Relaxed structures from a DFT study of C on Si's site near the interface of Al2O3 on 4H-SiC(0001)

They can include metastable forms and reference structures, such as a clean host or a free molecule. Learned potentials proposed many of the starting structures, and made any amorphous part.

A periodic cell (Al50C76H4O81Si74, charge -1, net moment 1 μB), relaxed in r2SCAN:
285
Lattice="11.0974 0 0 -0.4268 11.0892 0 0.2194 0.2714 24.2736" pbc="T T T"
C 8.159 0.793 0.121
C 4.29 4.58 0.116
C 10.296 3.063 0.227
C 7.286 3.739 0.201
C 6.279 6.599 0.188
C 0.446 8.177 0.205
C 5.564 9.647 0.17
C 0.043 0.07 0.291
C 5.146 1.559 0.315
C 3.559 7.336 0.276
C 8.633 8.874 0.253
C 2.592 10.436 0.309
C 2.22 2.348 0.381
C 1.233 5.219 0.372
C 9.374 5.976 0.424
Si 6.459 0.284 0.798
Si 8.574 2.517 0.788
Si 5.568 3.348 0.825
Si 6.806 8.339 0.762
Si 8.969 10.659 0.845
Si 0.447 1.837 0.88
Si 7.608 5.457 0.881
Si 1.732 6.965 0.865
Si 3.947 9.125 0.897
Si 0.863 9.872 0.882
Si 3.482 1.062 0.985
Si 2.655 4.107 0.972
Si 10.646 4.736 1.046
Si 9.893 7.678 0.975
C 6.449 0.297 2.721
C 8.577 2.516 2.726
C 5.583 3.277 2.749
C 6.879 8.43 2.704
C 9.005 10.658 2.749
C 3.457 1.058 2.829
C 0.474 1.796 2.776
C 2.602 4.03 2.834
C 7.702 5.464 2.787
C 1.737 6.955 2.777
C 9.861 7.697 2.836
C 3.879 9.19 2.775
C 0.901 9.914 2.777
C 10.69 4.735 2.88
C 4.727 6.229 3.011
Si 1.741 0.551 3.413
Si 9.849 1.297 3.385
Si 6.869 2.029 3.358
Si 3.896 2.795 3.429
Si 0.893 3.509 3.445
Si 8.97 4.232 3.426
Si 6.018 4.976 3.423
Si 3.008 5.746 3.449
Si 8.134 7.195 3.398
Si 5.18 7.968 3.395
Si 2.175 8.68 3.41
Si 10.282 9.431 3.41
Si 7.298 10.154 3.363
Si 4.326 10.905 3.404
Si 0.039 6.472 3.453
C 1.747 0.55 5.304
C 9.857 1.296 5.29
C 6.867 2.025 5.275
C 3.889 2.777 5.319
C 0.9 3.504 5.328
C 8.994 4.241 5.318
C 6.018 4.982 5.325
C 3.018 5.733 5.344
C 0.044 6.468 5.334
C 8.143 7.205 5.3
C 5.17 7.959 5.309
C 2.179 8.68 5.308
C 10.287 9.433 5.302
C 7.299 10.157 5.274
C 4.313 10.902 5.297
Si 6.449 0.299 5.91
Si 3.458 1.045 5.923
Si 0.468 1.779 5.931
Si 8.567 2.518 5.924
Si 5.602 3.26 5.931
Si 2.605 4.003 5.949
Si 10.709 4.737 5.941
Si 7.722 5.481 5.936
Si 4.74 6.225 5.933
Si 9.853 7.705 5.926
Si 6.873 8.442 5.929
Si 3.886 9.18 5.934
Si 0.898 9.913 5.929
Si 9.001 10.66 5.914
Si 1.747 6.961 5.956
C 6.441 0.295 7.799
C 3.46 1.044 7.809
C 0.476 1.776 7.817
C 8.567 2.518 7.816
C 5.606 3.266 7.818
C 2.611 3.999 7.832
C 10.714 4.735 7.825
C 7.734 5.488 7.817
C 4.744 6.224 7.825
C 1.753 6.952 7.837
C 9.86 7.707 7.805
C 6.87 8.438 7.817
C 3.884 9.177 7.827
C 0.904 9.905 7.814
C 9.002 10.659 7.802
Si 8.137 0.789 8.44
Si 5.173 1.538 8.431
Si 10.28 3.002 8.437
Si 9.438 5.987 8.449
Si 8.576 8.934 8.445
Si 10.719 11.133 8.434
Si 2.188 2.274 8.451
Si 7.309 3.777 8.462
Si 4.324 4.496 8.45
Si 1.326 5.223 8.465
Si 6.456 6.711 8.464
Si 3.462 7.451 8.463
Si 0.469 8.18 8.454
Si 5.594 9.664 8.464
Si 2.606 10.414 8.456
C 8.119 0.782 10.336
C 5.175 1.55 10.301
C 10.271 2.987 10.317
C 4.327 4.488 10.346
C 9.457 6.002 10.318
C 6.464 6.706 10.35
C 0.481 8.165 10.344
C 8.574 8.94 10.322
C 10.727 11.118 10.317
C 2.197 2.279 10.361
C 7.32 3.797 10.378
C 1.328 5.205 10.369
C 3.455 7.445 10.36
C 5.585 9.657 10.37
C 2.609 10.424 10.358
Si 0.473 1.762 10.906
Si 8.556 2.503 10.902
Si 5.619 3.265 10.935
Si 10.689 4.727 10.946
Si 8.999 10.657 10.914
Si 6.406 0.296 10.983
Si 3.488 1.063 10.963
Si 2.623 4.002 10.957
Si 7.786 5.543 11.039
Si 4.762 6.221 10.957
Si 1.749 6.922 10.971
Si 9.86 7.723 10.964
Si 6.875 8.425 11.006
Si 3.878 9.167 10.965
Si 0.907 9.883 10.952
H 0.501 1.715 12.38
H 4.729 6.194 12.448
O 10.583 4.663 12.529
O 9.087 10.74 12.547
O 6.19 0.354 12.614
O 3.633 1.148 12.636
O 8.445 2.439 12.56
O 5.606 3.186 12.605
O 2.774 4.01 12.636
O 1.829 6.877 12.63
O 9.761 7.896 12.614
O 6.919 8.297 12.604
O 3.763 9.258 12.617
O 0.895 9.686 12.593
O 8.003 5.714 12.664
Al 4.262 10.836 13.495
Al 4.001 2.883 13.581
Al 8.126 7.434 13.562
Al 6.913 2.356 13.75
Al 9.37 4.103 13.672
Al 2.028 8.487 13.677
Al 10.196 9.437 13.693
Al 9.585 1.044 13.761
Al 2.567 5.416 13.941
O 10.343 2.62 14.141
O 10.515 11.128 14.409
O 7.976 1.032 14.599
O 5.137 1.919 14.635
O 7.749 3.769 14.574
O 8.724 8.914 14.608
O 2.739 10.156 14.6
O 3.946 4.382 14.732
O 2.893 7.079 14.715
O 0.499 8.763 14.764
O 2.07 1.702 14.858
Al 1.128 11.071 14.887
O 1.273 4.554 14.951
Al 0.727 2.807 15.059
O 9.776 5.223 15.054
O 5.181 10.454 15.132
O 7.647 6.817 15.22
Al 7.934 5.132 15.726
Al 6.704 11.189 15.78
Al 0.149 5.497 15.977
Al 3.857 9.607 16.07
Al 8.197 8.4 16.225
Al 4.753 1.376 16.263
Al 4.459 4.399 16.425
Al 2.87 7.16 16.479
O 11.003 2.371 16.635
O 0.99 6.892 16.611
Al 0.408 8.622 16.592
O 0.633 10.682 16.625
O 6.255 4.361 16.717
O 4.558 8.008 16.773
O 2.328 8.874 16.829
O 6.415 1.389 16.89
O 7.423 10.044 16.881
O 3.498 11.106 17.036
O 4.052 2.775 17.134
O 9.764 8.525 17.13
O 3.245 5.521 17.234
O 8.877 5.041 17.313
Al 0.276 0.935 17.589
O 0.355 4.697 17.619
Al 6.874 2.956 17.698
Al 10.055 3.558 17.74
O 7.361 7.495 17.659
Al 1.951 10.391 17.891
O 8.556 2.602 18.071
Al 5.661 7.74 18.169
O 1.889 1.052 18.417
Al 1.894 5.162 18.402
Al 8.596 6.434 18.372
Al 3.296 2.113 18.587
O 9.694 11.213 18.556
O 0.625 9.063 18.656
Al 7.153 10.303 18.66
O 5.582 9.481 18.838
Al 9.923 9.05 18.97
O 10.664 2.597 19.21
O 2.378 3.546 19.204
O 5.428 6.394 19.247
O 6.171 3.45 19.343
O 2.808 9.854 19.329
Al 9.173 1.449 19.395
O 9.805 7.216 19.386
O 7.392 0.803 19.541
O 4.622 1.18 19.455
O 8.201 9.293 19.596
Al 4.372 10.47 19.63
O 1.664 6.412 19.656
O 8.12 5.473 19.778
Al 6.408 5.161 19.915
Al 1.829 8.349 19.874
Al 1.018 2.829 20.125
Al 5.94 2.05 20.437
O 3.308 7.987 20.835
Al 9.405 6.289 20.911
O 1.536 1.355 21.045
O 10.174 9.676 20.956
O 9.659 1.171 21.196
O 0.646 4.162 21.19
Al 1.472 5.797 21.405
Al 8.489 9.174 21.395
O 4.503 10.378 21.41
O 1.329 9.251 21.495
Al 10.76 11.31 21.475
O 4.419 2.541 21.587
O 3.289 5.44 21.723
O 11.029 6.89 21.689
O 8.243 7.392 21.69
O 7.218 2.349 21.781
O 6.416 5.149 21.76
O 5.722 8.017 21.873
O 9.238 4.704 22.022
Al 4.178 7.013 22.028
Al 2.992 9.433 21.999
O 7.294 10.411 21.954
Al 2.997 1.442 22.126
Al 8.296 0.978 22.372
Al 7.626 3.992 22.498
Al 6.805 6.808 22.534
Al -0.012 8.555 22.502
Al 5.773 9.694 22.471
Al 3.933 4.033 22.615
Al 10.81 4.184 22.736
O 0.373 0.332 23.14
O 9.346 9.127 23.118
O 2.775 10.983 23.061
O 2.592 2.81 23.172
O 1.125 5.28 23.228
O 3.369 8.16 23.189
H 5.346 1.803 23.495
H 9.663 6.293 23.61
C 4.882 6.456 24.143

A periodic cell (Al50C76H4O81Si74, charge +2), relaxed in r2SCAN:
285
Lattice="11.0974 0 0 -0.4268 11.0892 0 0.2194 0.2714 24.2736" pbc="T T T"
C 4.164 4.143 0.016
C 8.169 0.809 0.118
C 10.305 3.077 0.218
C 7.261 3.764 0.204
C 4.481 5.42 0.155
C 6.428 6.78 0.174
C 3.573 7.552 0.187
C 0.478 8.165 0.198
C 5.6 9.657 0.169
C 0.051 0.064 0.283
C 5.156 1.48 0.316
C 2.159 2.266 0.349
C 1.287 5.21 0.35
C 4.868 6.631 0.283
C 8.696 8.915 0.266
C 2.582 10.443 0.273
C 9.396 5.985 0.416
Si 6.493 0.265 0.803
Si 8.586 2.532 0.785
Si 1.785 6.98 0.827
Si 6.908 8.46 0.789
Si 0.414 1.809 0.889
Si 5.629 3.18 0.864
Si 7.641 5.485 0.892
Si 3.959 9.245 0.899
Si 0.871 9.868 0.876
Si 8.994 10.686 0.85
Si 3.466 1.037 0.972
Si 2.528 3.963 1.007
Si 10.665 4.744 1.031
Si 9.928 7.688 0.979
C 6.461 0.307 2.728
C 8.583 2.534 2.721
C 5.562 3.302 2.747
C 1.819 6.956 2.747
C 6.892 8.428 2.719
C 3.463 1.038 2.818
C 0.484 1.804 2.779
C 2.64 4.029 2.834
C 7.669 5.5 2.782
C 9.895 7.699 2.835
C 3.9 9.168 2.773
C 0.914 9.913 2.77
C 9.015 10.666 2.752
C 10.703 4.748 2.866
Si 1.744 0.547 3.424
Si 9.857 1.305 3.403
Si 6.892 2.035 3.385
Si 3.897 2.763 3.45
Si 8.975 4.241 3.435
Si 8.167 7.212 3.42
Si 5.202 7.988 3.448
Si 2.187 8.69 3.418
Si 10.298 9.439 3.422
Si 7.311 10.176 3.398
Si 4.348 10.906 3.427
Si 0.887 3.513 3.469
Si 6.013 4.987 3.474
Si 3.054 5.748 3.485
Si 0.076 6.471 3.458
C 1.755 0.553 5.306
C 9.863 1.306 5.295
C 6.874 2.035 5.279
C 3.897 2.771 5.32
C 0.911 3.512 5.332
C 9.001 4.253 5.314
C 6.017 4.994 5.326
C 3.048 5.736 5.337
C 0.068 6.473 5.328
C 8.161 7.212 5.304
C 5.179 7.948 5.308
C 2.19 8.684 5.304
C 10.297 9.44 5.304
C 7.308 10.164 5.287
C 4.324 10.902 5.304
Si 6.457 0.304 5.932
Si 3.462 1.041 5.943
Si 0.475 1.781 5.947
Si 8.577 2.527 5.941
Si 9.873 7.714 5.939
Si 6.895 8.446 5.949
Si 0.905 9.918 5.944
Si 9.014 10.668 5.933
Si 5.603 3.257 5.951
Si 2.616 3.997 5.964
Si 10.72 4.746 5.955
Si 7.739 5.494 5.952
Si 4.751 6.229 5.977
Si 1.761 6.973 5.968
Si 3.887 9.185 5.951
C 6.448 0.302 7.806
C 3.466 1.046 7.815
C 0.483 1.781 7.822
C 8.573 2.526 7.819
C 5.611 3.272 7.821
C 2.619 4.005 7.833
C 10.72 4.741 7.828
C 7.738 5.494 7.819
C 4.751 6.229 7.839
C 1.764 6.955 7.838
C 9.87 7.711 7.809
C 6.876 8.441 7.821
C 3.892 9.179 7.83
C 0.912 9.909 7.82
C 9.01 10.665 7.809
Si 5.178 1.542 8.444
Si 10.726 11.138 8.449
Si 8.144 0.795 8.453
Si 2.193 2.277 8.463
Si 10.286 3.007 8.45
Si 7.316 3.782 8.474
Si 4.329 4.498 8.466
Si 1.331 5.228 8.475
Si 9.445 5.993 8.461
Si 6.465 6.716 8.482
Si 3.467 7.457 8.481
Si 0.476 8.184 8.467
Si 8.585 8.939 8.456
Si 5.601 9.669 8.478
Si 2.611 10.418 8.47
C 8.122 0.788 10.342
C 5.178 1.556 10.307
C 10.274 2.992 10.325
C 9.459 6.006 10.325
C 8.577 8.943 10.327
C 10.731 11.122 10.326
C 2.2 2.283 10.364
C 7.323 3.803 10.38
C 4.329 4.494 10.35
C 1.331 5.21 10.37
C 6.468 6.709 10.358
C 3.458 7.449 10.369
C 0.485 8.169 10.354
C 5.588 9.661 10.375
C 2.612 10.427 10.366
Si 0.477 1.767 10.917
Si 8.556 2.509 10.911
Si 5.623 3.271 10.94
Si 9 10.662 10.922
Si 6.409 0.301 10.993
Si 3.49 1.068 10.972
Si 2.624 4.006 10.961
Si 10.692 4.732 10.956
Si 4.765 6.224 10.97
Si 1.752 6.924 10.98
Si 9.86 7.727 10.975
Si 6.877 8.431 11.014
Si 3.881 9.171 10.975
Si 0.909 9.888 10.966
Si 7.789 5.546 11.051
H 0.51 1.721 12.391
O 10.585 4.675 12.537
H 4.733 6.196 12.46
O 6.186 0.355 12.621
O 3.63 1.154 12.645
O 8.434 2.452 12.568
O 5.608 3.2 12.605
O 2.769 4.016 12.636
O 1.83 6.872 12.638
O 9.75 7.901 12.624
O 6.911 8.297 12.61
O 3.763 9.263 12.623
O 0.892 9.69 12.608
O 9.077 10.743 12.553
O 8.005 5.708 12.678
Al 4.255 10.836 13.489
Al 4.008 2.906 13.573
Al 8.115 7.436 13.568
Al 9.355 4.115 13.668
Al 2.006 8.485 13.688
Al 10.173 9.44 13.702
Al 9.573 1.053 13.764
Al 6.905 2.363 13.76
Al 2.553 5.432 13.932
O 10.331 2.631 14.135
O 10.496 11.13 14.415
O 7.968 1.033 14.609
O 5.141 1.946 14.635
O 7.736 3.772 14.598
O 8.699 8.922 14.619
O 2.715 10.147 14.609
O 3.937 4.405 14.723
O 2.877 7.094 14.729
O 0.469 8.741 14.776
O 2.05 1.705 14.879
Al 1.111 11.081 14.867
O 1.266 4.566 14.959
Al 0.711 2.819 15.054
O 9.757 5.245 15.053
O 5.152 10.469 15.144
O 7.616 6.832 15.244
Al 7.932 5.146 15.724
Al 6.694 11.18 15.776
Al 0.135 5.506 15.969
Al 3.824 9.615 16.066
Al 4.743 1.371 16.242
Al 8.149 8.388 16.216
Al 4.444 4.406 16.406
Al 2.849 7.165 16.485
O 10.953 2.389 16.627
O 0.984 6.887 16.646
Al 0.381 8.615 16.595
O 0.596 10.676 16.61
O 6.231 4.4 16.755
O 4.54 8.002 16.805
O 6.4 1.376 16.894
O 2.319 8.882 16.869
O 7.376 10.016 16.899
O 3.471 11.119 17.038
O 4.057 2.783 17.113
O 9.708 8.458 17.145
O 8.869 5.053 17.317
O 3.259 5.539 17.262
Al 0.228 0.935 17.536
O 0.331 4.701 17.624
Al 6.847 2.953 17.661
Al 10.022 3.568 17.732
O 7.305 7.45 17.721
Al 1.916 10.449 17.861
O 8.518 2.608 18.068
Al 5.635 7.77 18.176
Al 8.654 6.473 18.347
O 1.832 1.12 18.369
Al 1.868 5.172 18.378
Al 3.282 2.123 18.546
O 9.662 11.224 18.546
O 0.578 9.073 18.615
Al 7.122 10.306 18.673
Al 9.897 9.068 18.948
O 5.547 9.47 18.871
O 10.602 2.634 19.235
O 2.383 3.563 19.19
O 4.619 1.184 19.408
Al 9.146 1.467 19.382
O 6.169 3.445 19.35
O 9.832 7.237 19.412
O 2.675 10.019 19.38
O 5.366 6.431 19.479
O 7.358 0.805 19.567
O 8.199 9.313 19.614
Al 4.308 10.479 19.613
O 1.678 6.429 19.664
O 8.145 5.506 19.767
Al 1.78 8.396 19.798
Al 6.486 5.1 19.913
Al 1.01 2.811 20.061
Al 5.948 1.99 20.389
O 3.395 8.108 20.557
Al 9.439 6.277 20.901
O 1.478 1.324 21
Al 4.441 6.865 20.997
O 10.222 9.687 20.98
O 9.596 1.161 21.203
O 0.697 4.145 21.178
Al 1.484 5.801 21.386
Al 8.524 9.196 21.397
O 4.518 10.351 21.39
Al 11.125 0.263 21.482
O 1.382 9.026 21.504
O 4.341 2.451 21.55
O 3.412 5.454 21.583
O 11.017 6.809 21.741
O 8.318 7.409 21.701
O 7.164 2.335 21.797
O 6.444 5.169 21.774
O 5.732 7.888 21.791
Al 3.042 9.342 21.948
O 9.242 4.67 22.018
O 7.271 10.354 21.979
Al 2.916 1.347 22.093
Al 8.237 0.947 22.366
Al 3.791 3.92 22.439
Al 7.635 3.959 22.492
Al 6.899 6.82 22.503
Al -0.004 8.509 22.497
Al 5.737 9.6 22.453
Al 10.841 4.166 22.704
O 2.763 10.913 23.032
O 0.42 0.382 23.136
O 2.502 2.723 23.146
O 3.593 8.16 23.1
O 9.38 9.155 23.133
O 1.245 5.218 23.205
H 5.362 1.771 23.495
H 9.679 6.294 23.602

A periodic cell (Al50C76H4O81Si74, charge +2), relaxed in r2SCAN:
285
Lattice="11.0974 0 0 -0.4268 11.0892 0 0.2194 0.2714 24.2736" pbc="T T T"
C 8.191 0.845 0.115
C 4.211 4.106 0.059
C 10.346 3.143 0.2
C 7.326 3.817 0.179
C 0.519 8.247 0.173
C 5.606 9.711 0.229
C 0.074 0.116 0.271
C 5.183 1.552 0.314
C 2.209 2.331 0.326
C 1.306 5.299 0.329
C 6.239 6.722 0.34
C 8.686 8.947 0.268
C 9.417 6.053 0.395
C 2.609 10.506 0.353
C 3.67 7.444 0.489
Si 6.529 0.329 0.835
Si 8.627 2.583 0.772
Si 5.665 3.31 0.849
Si 6.893 8.493 0.837
Si 0.448 1.889 0.882
Si 7.675 5.523 0.92
Si 1.772 7.052 0.899
Si 0.89 9.941 0.917
Si 9.005 10.735 0.866
Si 3.507 1.125 1.001
Si 2.628 4.093 0.97
Si 10.69 4.805 1.028
C 4.86 6.718 1.031
Si 9.948 7.746 0.974
Si 3.98 9.332 0.991
C 4.767 6.363 2.542
C 6.485 0.377 2.74
C 8.615 2.59 2.707
C 5.619 3.35 2.733
C 6.926 8.518 2.732
C 3.485 1.137 2.833
C 0.503 1.868 2.767
C 2.636 4.098 2.807
C 7.754 5.544 2.783
C 1.759 7.043 2.774
C 9.904 7.771 2.827
C 3.906 9.29 2.828
C 0.923 9.988 2.791
C 9.04 10.735 2.756
C 10.731 4.811 2.857
Si 6.041 5.084 3.346
Si 1.765 0.627 3.426
Si 9.882 1.371 3.396
Si 6.915 2.107 3.375
Si 3.927 2.867 3.43
Si 0.921 3.581 3.447
Si 9.016 4.297 3.426
Si 3.063 5.845 3.365
Si 8.187 7.275 3.413
Si 5.219 8.067 3.397
Si 2.194 8.767 3.44
Si 10.311 9.504 3.43
Si 7.341 10.244 3.398
Si 4.362 11.006 3.445
Si 0.07 6.541 3.462
C 6.022 5.076 5.247
C 1.771 0.62 5.304
C 9.882 1.366 5.289
C 6.896 2.103 5.271
C 3.914 2.846 5.303
C 0.927 3.576 5.317
C 9.02 4.309 5.305
C 3.073 5.812 5.263
C 0.073 6.533 5.328
C 8.176 7.275 5.293
C 5.192 8.012 5.276
C 2.2 8.752 5.314
C 10.31 9.499 5.307
C 7.324 10.23 5.285
C 4.341 10.979 5.313
Si 6.476 0.376 5.926
Si 3.478 1.117 5.933
Si 0.492 1.848 5.938
Si 8.594 2.588 5.932
Si 5.622 3.343 5.912
Si 2.636 4.08 5.927
Si 10.733 4.803 5.945
Si 7.739 5.55 5.916
Si 4.763 6.293 5.925
Si 1.781 7.024 5.942
Si 9.883 7.77 5.936
Si 6.9 8.506 5.928
Si 3.909 9.248 5.937
Si 0.918 9.983 5.942
Si 9.029 10.729 5.93
C 6.464 0.361 7.8
C 3.478 1.106 7.805
C 0.495 1.836 7.813
C 8.586 2.579 7.812
C 5.624 3.335 7.796
C 2.631 4.067 7.809
C 10.73 4.792 7.819
C 7.744 5.544 7.795
C 4.761 6.283 7.804
C 1.777 7.005 7.82
C 9.878 7.762 7.803
C 6.886 8.497 7.804
C 3.907 9.236 7.818
C 0.923 9.965 7.814
C 9.024 10.72 7.806
Si 11.165 0.104 8.445
Si 8.158 0.849 8.446
Si 5.19 1.603 8.426
Si 2.204 2.338 8.445
Si 10.297 3.059 8.441
Si 4.34 4.557 8.444
Si 9.45 6.04 8.448
Si 8.592 8.989 8.444
Si 7.323 3.835 8.46
Si 1.339 5.28 8.463
Si 6.469 6.768 8.455
Si 3.479 7.509 8.459
Si 0.487 8.236 8.452
Si 5.614 9.727 8.464
Si 2.623 10.472 8.456
C 8.136 0.831 10.336
C 5.186 1.601 10.293
C 2.209 2.33 10.347
C 10.284 3.032 10.314
C 4.338 4.539 10.338
C 9.461 6.042 10.317
C 6.471 6.755 10.331
C 0.488 8.213 10.337
C 8.583 8.984 10.313
C 10.741 11.167 10.326
C 7.329 3.841 10.373
C 1.332 5.25 10.366
C 3.467 7.497 10.35
C 5.604 9.715 10.363
C 2.62 10.47 10.351
Si 3.495 1.106 10.949
Si 0.489 1.812 10.912
Si 8.572 2.548 10.905
Si 5.628 3.312 10.935
Si 2.633 4.048 10.948
Si 9.012 10.696 10.912
Si 6.424 0.353 10.981
Si 10.691 4.764 10.961
Si 7.783 5.586 11.035
Si 4.773 6.272 10.955
Si 1.757 6.97 10.959
Si 9.863 7.76 10.958
Si 6.883 8.471 11.001
Si 3.898 9.219 10.96
Si 0.92 9.926 10.964
H 0.525 1.773 12.387
H 4.747 6.242 12.444
O 10.547 4.655 12.541
O 9.077 10.741 12.547
O 6.216 0.444 12.623
O 3.625 1.177 12.625
O 8.457 2.466 12.566
O 5.607 3.202 12.604
O 2.779 4.026 12.626
O 1.811 6.913 12.609
O 9.735 7.909 12.607
O 6.907 8.331 12.598
O 3.818 9.32 12.601
O 0.903 9.717 12.604
O 7.956 5.744 12.659
Al 4.266 10.876 13.491
Al 4.023 2.877 13.552
Al 8.079 7.417 13.554
Al 6.891 2.285 13.721
Al 9.35 4.021 13.675
Al 1.975 8.45 13.676
Al 10.129 9.412 13.689
Al 9.569 1.003 13.794
Al 2.543 5.347 13.963
O 10.332 2.568 14.184
O 10.461 11.068 14.451
O 7.96 0.985 14.615
O 5.098 1.852 14.623
O 7.706 3.713 14.585
O 8.667 8.886 14.622
O 2.702 10.076 14.602
O 3.918 4.313 14.742
O 2.848 7.005 14.718
O 0.435 8.7 14.732
O 2.028 1.587 14.931
Al 1.083 10.971 14.88
O 1.25 4.467 14.973
Al 0.712 2.713 15.113
O 9.726 5.16 15.059
O 7.613 6.78 15.239
O 5.131 10.439 15.151
Al 7.923 5.083 15.712
Al 6.684 11.131 15.786
Al 0.102 5.411 15.964
Al 3.795 9.529 16.043
Al 4.713 1.251 16.243
Al 8.132 8.329 16.219
Al 4.41 4.284 16.428
Al 2.803 7.071 16.476
Al 0.335 8.538 16.536
O 0.92 6.813 16.599
O 0.579 10.537 16.625
O 10.979 2.268 16.703
O 6.189 4.311 16.772
O 4.504 7.936 16.786
O 2.259 8.771 16.8
O 6.374 1.31 16.905
O 7.346 9.956 16.911
O 4.014 2.652 17.137
O 9.69 8.419 17.148
O 3.465 10.987 17.08
O 3.222 5.437 17.238
O 8.827 4.964 17.336
Al 0.252 0.784 17.571
O 0.299 4.618 17.615
Al 6.832 2.882 17.676
O 7.27 7.378 17.708
Al 10.011 3.472 17.768
Al 1.916 10.223 17.903
O 8.503 2.517 18.093
Al 5.606 7.717 18.145
O 1.85 0.866 18.448
Al 1.849 5.053 18.36
Al 8.589 6.382 18.362
Al 3.232 1.963 18.565
O 9.646 11.144 18.58
O 0.538 9.037 18.704
Al 7.082 10.251 18.684
O 5.541 9.379 18.907
Al 9.842 9.02 18.964
O 2.33 3.429 19.157
O 10.568 2.604 19.32
O 2.837 9.494 19.284
Al 9.142 1.391 19.425
O 6.114 3.377 19.359
O 9.756 7.182 19.415
O 4.551 1.026 19.498
O 5.238 6.407 19.461
O 7.32 0.744 19.591
O 1.709 6.366 19.567
O 8.135 9.242 19.626
Al 4.278 10.33 19.672
O 8.037 5.494 19.799
Al 6.385 5.051 19.928
Al 1.636 8.295 19.926
Al 0.973 2.83 20.15
Al 5.934 1.922 20.41
Al 9.379 6.294 20.936
O 1.482 1.328 21.032
Al 4.318 6.769 20.983
O 10.12 9.586 20.982
O 9.598 1.018 21.213
O 0.74 4.227 21.186
O 2.827 7.664 21.253
Al 1.611 5.902 21.38
Al 8.416 9.14 21.421
O 4.348 10.06 21.434
O 3.48 5.267 21.515
O 1.291 9.441 21.523
Al 10.761 11.233 21.462
O 4.407 2.361 21.599
O -0.025 6.953 21.647
O 7.211 2.303 21.785
O 6.396 5.082 21.791
O 8.203 7.349 21.823
O 5.601 7.761 21.769
O 9.278 4.707 21.999
O 7.141 10.28 22.004
Al 2.928 1.332 22.113
Al 2.893 9.256 22.24
Al 8.226 0.873 22.37
Al 3.922 3.871 22.493
Al 7.676 3.939 22.467
Al -0.054 8.611 22.465
Al 6.733 6.725 22.597
Al 5.616 9.471 22.554
Al 10.89 4.256 22.698
O 0.393 0.337 23.138
O 2.513 2.744 23.126
O 9.333 9.182 23.138
O 2.801 10.939 23.132
O 1.25 5.37 23.194
H 5.382 1.793 23.495
O 3.909 8.332 23.454
H 9.695 6.362 23.581
